- orthorhombic P3 V2 W15 (Amm2): r2SCAN meta-GGA magnetic moment 0.00 μB/atom
- KPd2F5 (Imma): r2SCAN meta-GGA magnetic moment 0.00 μB/atom
- monoclinic Ga1 Rb1 S3 (P2₁/c): r2SCAN meta-GGA magnetic moment 0.00 μB/atom
- B2 thorium monotelluride: r2SCAN meta-GGA magnetic moment 0.00 μB/atom
- orthorhombic O5 Ra2 Tl2 (Ima2): r2SCAN meta-GGA magnetic moment 0.00 μB/atom
- monoclinic Al2 Ca3 P4 (C2/c): r2SCAN+rVV10 magnetic moment 0.00 μB/atom
- rhombohedral Li1 Ni2 Sb2 Ta1 (R3m): DFT (PBEsol) magnetic moment 0.00 μB/atom
- tetragonal Be2 Mn1 N2 (I4/mmm): r2SCAN+rVV10 magnetic moment 0.00 μB/atom
- triclinic Al1 Cl7 Ru1 (P1̄): r2SCAN+rVV10 magnetic moment 0.00 μB/atom
- tetragonal B1 Li1 Mn2 O4 (I4̄2m): r2SCAN meta-GGA magnetic moment 0.00 μB/atom
- rhombohedral Mg1 O6 V3 (R3): r2SCAN meta-GGA magnetic moment 0.50 μB/atom
- Rb2MnPdF6 (Fm-3m): r2SCAN meta-GGA magnetic moment 0.30 μB/atom
- Cs2KCl (I-42d): DFT (PBE) magnetic moment 0.00 μB/atom
- tetragonal Ba3 S7 Zr2 (I4/mmm): r2SCAN+rVV10 magnetic moment 0.00 μB/atom
- 6H hexagonal perovskite Ba₃SrTa₂O₉: r2SCAN meta-GGA magnetic moment 0.00 μB/atom
- PaCo2Ga2 (I4/mmm): r2SCAN meta-GGA magnetic moment 0.00 μB/atom